{"formula": "InGaZnO4 (amorphous)", "case": "O atom (neighbours Ga at 1.85 Å (which has 4 O), In at 2.21 Å (5 O), In at 2.28 Å (5 O), Zn at 2.40 Å (5 O); 3.46 Å from the defect) at an O vacancy holding two H (charge +1; as one H on metal and a hydroxyl; the missing O was bonded to 1 In and 2 Ga; nearest metals Ga at 2.0 Å, Ga at 2.2 Å, In at 2.3 Å, Zn at 2.9 Å and Zn at 3.0 Å)", "xc": "LAK on r2SCAN geometries", "remark": "a learned potential made the glass; it may ionize in a larger cell; this form is never the stable one in HSE06", "integrated s spin density within the atom's PAW sphere [electrons]": 0.008, "p-electron spin moment of the atom within its PAW sphere [electrons]": 0.032}
{"formula": "amorphous In-Ga-Zn oxide (In:Ga:Zn = 1:3:2)", "case": "Ga atom (neighbours O at 1.87, 1.88 and 1.89 Å; H at 1.56 Å; nearest metal Ga at 2.97 Å; 1.56 Å from the defect) at an O vacancy holding two H (charge +1; as two H on metals; the missing O was bonded to 1 In, 1 Ga and 2 Zn; nearest metals Ga at 1.7 Å, Zn at 1.9 Å, Zn at 2.3 Å, In at 2.8 Å and Zn at 3.5 Å)", "xc": "r2SCAN meta-GGA", "remark": "a learned potential made the glass; this form is never the stable one in HSE06", "integrated s spin density within the atom's PAW sphere [electrons]": 0.004, "p-electron spin moment of the atom within its PAW sphere [electrons]": 0.006, "d contribution to the atomic spin moment inside the PAW sphere [electrons]": 0.002}
{"formula": "amorphous In-Zn oxide (In:Zn = 1:3)", "case": "In atom (neighbours O at 2.14, 2.17, 2.17, 2.21 and 2.26 Å; nearest metal Zn at 3.14 Å; 2.0 Å from the defect) with the most spin in its sphere at an O vacancy (charge +1; the missing O was bonded to 2 In and 2 Zn; nearest metals In at 2.0 Å, Zn at 2.4 Å, In at 2.5 Å, Zn at 2.7 Å and Zn at 2.8 Å)", "xc": "r2SCAN meta-GGA", "remark": "a learned potential made the glass; it may ionize in a larger cell; this form is never the stable one in HSE06", "integrated s spin density within the atom's PAW sphere [electrons]": 0.064, "p-electron spin moment of the atom within its PAW sphere [electrons]": 0.047, "d contribution to the atomic spin moment inside the PAW sphere [electrons]": 0.009}
{"formula": "a-GaZnO (Ga:Zn = 5:1)", "case": "Ga atom (neighbours O at 1.86, 1.92, 1.92, 1.94 and 2.02 Å; nearest metal Ga at 2.82 Å; 4.04 Å from the defect) at interstitial H (charge 0; as H on metal; nearest metals Ga at 2.0 Å, Ga at 2.4 Å, Ga at 2.9 Å, Ga at 3.0 Å and Ga at 3.0 Å)", "xc": "r2SCAN meta-GGA", "remark": "a learned potential made the glass; this form is never the stable one in HSE06", "integrated s spin density within the atom's PAW sphere [electrons]": 0.001, "p-electron spin moment of the atom within its PAW sphere [electrons]": 0.002, "d contribution to the atomic spin moment inside the PAW sphere [electrons]": 0.001}